compound  space group  system  method  theoretical band gap [eV]
BaYCo4P4 (barium yttrium cobalt phosphide)  P4/mmm  (101)-oriented surface, 3.5-Å-thick slab  PBEsol  0.00
BaW2O6 (barium tungsten oxide)  C2/m  -  HSE06  2.45